Pd2AuMg (space group P42/mmc) by r2SCAN => density of states within about 0.4 eV of the Fermi level 0.274 states/eV per atom
Lu5TiZn6 (space group Immm) by r2SCAN+D3(BJ)-ATM => density of states within about 0.4 eV of the Fermi level 0.597 states/eV per atom, spin polarisation near the Fermi level 0.02 %, largest spin moment on one atom 1.258 μB
NbSn$_3$S$_2$Se$_6$ (space group P2/m, #10), uniaxial strain ∥ [001]: -0.5% by rev-vdW-DF2 => density of states within about 0.4 eV of the Fermi level 0.297 states/eV per atom, energy relative to the unstrained cell 0.198 meV/atom, uniaxial stress, positive in tension -0.457 GPa
Ti$_3$RuCoCu (space group I4/mmm, #139), biaxially strained by +1.5% in the (001) plane by TASK => density of states within about 0.4 eV of the Fermi level 0.662 states/eV per atom, spin polarisation near the Fermi level 19.33 %, largest spin moment on one atom 1.626 μB
C12H16Cl2AgN4O8 (space group P-1) by LDA => density of states within about 0.4 eV of the Fermi level 0.066 states/eV per atom
La$_2$CoIn$_8$ (space group P4/mmm, #123) by rVV10 => density of states within about 0.4 eV of the Fermi level 0.505 states/eV per atom
T1-Mo$_5$Si$_3$ by vdW-DF2 => density of states within about 0.4 eV of the Fermi level 0.670 states/eV per atom
Ca2ScPt7P3 (space group I-4m2) by optB86b-vdW => density of states within about 0.4 eV of the Fermi level 0.310 states/eV per atom
CoFe8Pd3 (space group P2/m) by HSEsol => density of states within about 0.4 eV of the Fermi level 0.322 states/eV per atom, spin polarisation near the Fermi level -36.43 %, largest spin moment on one atom 3.446 μB
Ca$_3$Ni$_8$Sn (space group R3m, #160), external pressure of 5 GPa by r2SCAN => density of states within about 0.4 eV of the Fermi level 0.746 states/eV per atom
FeRh$_2$Ge (space group I4/mmm, #139), parallel spin configuration by LDA => density of states within about 0.4 eV of the Fermi level 0.899 states/eV per atom, spin polarisation near the Fermi level -44.84 %, largest spin moment on one atom 2.745 μB
Mn$_5$Al$_6$ (space group Immm, #71) by HSE12s (remark: doubtful: it relaxed to a cell whose proportions differ from the given one's by over 8%) => density of states within about 0.4 eV of the Fermi level 0.309 states/eV per atom, spin polarisation near the Fermi level -31.42 %, largest spin moment on one atom 4.235 μB
Fe$_3$Ir$_2$PdNi$_6$ (space group Pmm2, #25), biaxially strained by +2.4% in the (001) plane by N12 => density of states within about 0.4 eV of the Fermi level 1.159 states/eV per atom, spin polarisation near the Fermi level -31.67 %, largest spin moment on one atom 2.849 μB
Ag$_2$Cu$_2$O$_3$ (space group I4$_1$/amd, #141) by WC (remark: doubtful) => density of states within about 0.4 eV of the Fermi level 0.450 states/eV per atom, largest spin moment on one atom 0.000 μB
Sn$_2$Si$_4$C$_3$Ge$_3$ (space group Pmm2, #25), biaxially strained by -1% in the (010) plane by BEEF-vdW => density of states within about 0.4 eV of the Fermi level 0.058 states/eV per atom
HfTaTeSSe2 (space group C2/m), +1.6% biaxial strain in the (010) plane by r2SCAN+D3(BJ) => density of states within about 0.4 eV of the Fermi level 0.371 states/eV per atom, energy relative to the unstrained cell 2.905 meV/atom, mean in-plane stress, positive in tension 1.232 GPa
HfZr2NbO8 (space group I4/mmm) by PBEsol => density of states within about 0.4 eV of the Fermi level 0.388 states/eV per atom
PbSn$_4$HgSe$_6$ (space group P2/m, #10), biaxially strained by +3% in the (010) plane by r2SCAN => density of states within about 0.4 eV of the Fermi level 0.187 states/eV per atom, energy relative to the unstrained cell 9.901 meV/atom, mean in-plane stress, positive in tension 1.949 GPa
Ga$_2$BN$_2$Sb (space group P3m1, #156), fixed Al$_2$BN$_2$Sb cell by HSE06 => density of states within about 0.4 eV of the Fermi level 0.084 states/eV per atom
Nb$_3$GeO$_6$ (space group P6$_3$22, #182), biaxially strained by +0.8% in the (0001) plane by optPBE-vdW => density of states within about 0.4 eV of the Fermi level 0.460 states/eV per atom, energy relative to the unstrained cell 2.009 meV/atom, mean in-plane stress, positive in tension 3.239 GPa
Ti4GaC3 (space group P63/mmc), +2% biaxial strain in the (0001) plane, other dimensions held by PBEsol => density of states within about 0.4 eV of the Fermi level 0.268 states/eV per atom, energy relative to the unstrained cell 13.70 meV/atom, mean in-plane stress, positive in tension 9.139 GPa
ReWZr$_2$S$_8$ (space group P3m1, #156) by r2SCAN+D3(BJ) => density of states within about 0.4 eV of the Fermi level 0.346 states/eV per atom
MgCdCu$_4$O$_6$ (space group Pmm2, #25) by rMS-RPBEl => density of states within about 0.4 eV of the Fermi level 0.321 states/eV per atom
Ag$_3$Au$_5$Al$_6$ (space group Amm2, #38), external pressure of 7.5 GPa by r2SCAN (remark: doubtful) => density of states within about 0.4 eV of the Fermi level 0.173 states/eV per atom
V$_{11}$Co (space group Immm, #71) by HSE06 (remark: doubtful: the average over energy may be far from the value at the Fermi level itself, and can even change the other way) => density of states within about 0.4 eV of the Fermi level 0.944 states/eV per atom
GdAg2In (space group P4/mmm), P4/mmm order with 67% unlike pairs by r2SCAN => density of states within about 0.4 eV of the Fermi level 0.510 states/eV per atom, spin polarisation near the Fermi level 12.61 %, largest spin moment on one atom 7.022 μB
TaRuSi (space group Pnma, #62) by GAM => density of states within about 0.4 eV of the Fermi level 0.628 states/eV per atom
Ti5Pt11 (space group P4mm), on the lattice of Ti5Al11 by OFR2 => density of states within about 0.4 eV of the Fermi level 0.646 states/eV per atom
TaW2 (space group P63/mmc) by PBEsol => density of states within about 0.4 eV of the Fermi level 0.819 states/eV per atom, shear modulus (Hill average) 81.46 GPa, Young's modulus (Hill average) 222.0 GPa, elastic constant C11 404.6 GPa, elastic constant C12 199.7 GPa, elastic constant C13 213.8 GPa
Ni$_2$PdCuIn$_8$ (space group P422, #89) by r2SCAN => density of states within about 0.4 eV of the Fermi level 0.441 states/eV per atom
Ni$_3$Pd (space group I4/mmm, #139), FM ordering by OFR2 => density of states within about 0.4 eV of the Fermi level 1.334 states/eV per atom, spin polarisation near the Fermi level -70.57 %, largest spin moment on one atom 0.765 μB
CrCoPt6 (space group P4mm) by BEEF-vdW => density of states within about 0.4 eV of the Fermi level 1.308 states/eV per atom, largest spin moment on one atom 2.849 μB